First-principles data

DFT (PBEsol) predicts that the (100) facet of CaFePN (No. 129) (slab thickness = 5.4 Å) has a calculated VBM–CBM gap of 0.0 eV.

PET-OMat-S (machine-learned potential) gives the (100) facet of Co₂Pt₅Ni₃ (No. 12) (slab thickness = 8.1 Å) a surface energy σ of 2.4 J/m².

HSE06 hybrid DFT gives a Ge_Al center in ScNiAl (No. 157) (substituted fraction x = 1/9) a density of states N(E) averaged over approximately E_F ± 0.4 eV of 0.499 states/eV per atom.

HISS predicts that the (10-11) facet of Pd₂AuBi₄ (No. 166) (slab thickness = 11.8 Å) has an electron work function of 4.3 eV.

TPSS gives a Ge_P center (next to 3 Ga and 1 In) in InGa₃P₂As₂ (No. 160) (substituted fraction x = 1/8) a calculated widest gap in the density of states around E_F of 0.397 eV and a calculated highest occupied to lowest unoccupied eigenvalue gap of 0.000 eV.

HISS gives the (010) surface of Ba2BiSbO6 (C2/m) (9.0 Å film) a calculated E_g^dir of 2.028 eV.

r2SCAN meta-GGA predicts that Ag substituting for Rh in HfRh4Zn2Al (P4/mmm) (1 in 16) has a substitutional energy of 1.8 eV.

r2SCAN meta-GGA gives a N_C center (next to 3 Si and 1 W) in WSi₅C₆ (No. 3) (substituted fraction x = 1/12) a density of states N(E) averaged over approximately E_F ± 0.4 eV of 0.395 states/eV per atom.

HSE06 hybrid DFT predicts that the (110) facet of post-perovskite NaCoF₃ (slab thickness = 8.5 Å) has a surface energy σ of 0.6 J/m².

r2SCAN meta-GGA gives the (11-20) facet of ZnMoN₂ (No. 194) (slab thickness = 7.2 Å) a surface energy σ of 2.7 J/m².

HSEsol predicts that VTlF₂ (No. 166) has a calculated VBM–CBM gap of 0.0 eV.

DFT (PBEsol) predicts that ZrTiAs₂Te₂ (No. 44) has a density of states N(E) averaged over approximately E_F ± 0.4 eV of 0.207 states/eV per atom.

PET-MAD-S 1.6 (machine-learned potential) predicts that Nb₂TiMoC₄ (No. 119) has an elastic constant C44 of 108.0 GPa, a ν (Hill average) of 0.263, a longitudinal sound speed in the polycrystalline material of 8.002 km/s, an isotropic aggregate V_S of 4.541 km/s and a Debye characteristic temperature from elastic data of 680.9 K.

MACE-MPA-0+D3(BJ) (machine-learned potential) gives Be₂Si₂As₃P (No. 5) a volume of 18 Å³/atom.

r2SCAN meta-GGA predicts that a Cd_Sn center (6-fold site) in Co₃Sn₂ (No. 12) (substituted fraction x = 1/12) has an a-axis lattice constant of 9.145 Å, a cell parameter along the b axis of 5.282 Å, a cell length c of 7.181 Å, a mean dopant–neighbour distance over the 6 closest atoms of 2.717 Å and a relative change in volume per atom of -0.465 %.

DFT-LDA gives TaRh (P4/mmm) a calculated VBM–CBM gap of 0.0 eV. In experiments on TaRh (phase not stated), the band gap is 0 eV (a metal, no gap).

DFT-LDA gives a Mo_Co center in Co₂AlSi₂ (No. 164) (substituted fraction x = 1/12) a density of states N(E) averaged over approximately E_F ± 0.4 eV of 0.414 states/eV per atom.

r2SCAN meta-GGA gives a neutral Mn_Sb center in CrMnRuSb (No. 216) (calculated in a cell of 32 atoms) a mean outward NN displacement Δr around the defect of -0.004 Å and a maximum atomic displacement in the host lattice of 0.058 Å.

DFT (PBEsol) gives a Te_S center (next to 2 Ag and 2 As) in Ag₂AsS₃ (No. 8) (substituted fraction x = 1/15) a density of states N(E) averaged over approximately E_F ± 0.4 eV of 0.315 states/eV per atom.

DFT (PBEsol) gives a Cd_Zn center (next to 4 Hf, 4 Y and 3 Zn) in Y₂Hf₃Zn₂ (No. 160) (substituted fraction x = 1/8) a substitutional energy of 0.3 eV.

HSE06 hybrid DFT predicts that a Sb_Si center in langasite-type Ba₃Ga₃Si₂NbO₁₄ (substituted fraction x = 1/4) has a calculated widest gap in the density of states around E_F of 3.061 eV, a calculated highest occupied to lowest unoccupied eigenvalue gap of 1.471 eV, a net μ_spin per cell of 1 μ_B and a maximum site-projected spin moment of 0.267 μ_B.

MS0 predicts that the (110) facet of Pd₄Au₅ (No. 139) (slab thickness = 12.0 Å) has an electron work function of 5.3 eV.

HSEsol predicts that the (010) facet of BaCaZn (No. 12) (slab thickness = 4.4 Å) has a calculated VBM–CBM gap of 0.0 eV.

r2SCAN meta-GGA gives Ga2Al2AsSb3 (C2) an a-axis lattice constant of 13.48 Å, a cell parameter along the b axis of 6.036 Å and a cell length c of 6.036 Å.

SOGGA gives HfVGe (No. 69) a calculated VBM–CBM gap of 0.0 eV.

DFT (PBEsol) gives a thin film exposing the (11-20) face of GdB₂ (about 8 Å thick, with yttrium in place of the outermost gadolinium) a total magnetic moment per atom of 1.4 μ_B/atom.

HISS gives ZrTi2VS8 (P-1) a maximum site-projected spin moment of 1.207 μ_B.

DFT (PBEsol) predicts that the (110) facet of BaSr₂Zn (No. 123) (slab thickness = 5.6 Å) has a surface energy σ of 0.4 J/m².

PET-OMat-S (machine-learned potential) predicts that V₃Mn₂Al₂ (No. 166) has a volume of 13 Å³/atom.

DFT (PBEsol) predicts that the (0001) facet of BiAs₃ (No. 166) (slab thickness = 3.7 Å) has an electron affinity χ of 4.4 eV.

DFT (PBEsol) gives MnFe₃Co₂SnSi (No. 115) a total magnetic moment per atom of 1.1 μ_B/atom.

HISS+SOC predicts that a (11-20) film of SrPtAs (about 11 Å thick (on the ordered crystal's own axes), with Na for the outermost Sr) has a calculated VBM–CBM gap of 0.0 eV.